LDA gives substitutional bismuth on the zirconium site (BiZr) in trigonal HfZrN₂ in No. 164 (site fraction 1/8) a density of electronic states g(E) within roughly 0.4 eV on either side of the Fermi level of 0.255 states/eV per atom. PBE gives the (110) surface plane of beta-brass (CuZn) in No. 221 (10.3 Å thick layer) (remark: doubtful: it includes the strain energy of another functional's geometry) a surface energy of 1.07 J m⁻². HSE06@PBE predicts that an atomically thin sheet of trigonal In₂SeS in No. 156 (4-layer stack) (remark: doubtful) has an electron affinity (EA) of 5.00 eV. PBE gives cubic RuAg₂(111) surface in No. 225 (7.2 Å thick layer) a WF of 4.74 eV.